DFT results

According to r²SCAN, a neutral Al vacancy (3-fold site) in In3Al2N3As2 (space group Cm) (30-atom cell) has a D(E) averaged from about 0.4 eV below to about 0.4 eV above EF of 0.278 states/eV per atom.